r²SCAN gives Ru solute at the Σ17 (530)[001] symmetrical tilt GB in bcc Mo (energetically preferred site, 0.87 nm² of boundary area per solute atom) a nearest Mo neighbour distance from the Ru solute of 2.46 Å, a Bader charge on the Ru solute atom of -0.90 e and a volume of the Voronoi polyhedron around the Ru solute of 15.8 Å3.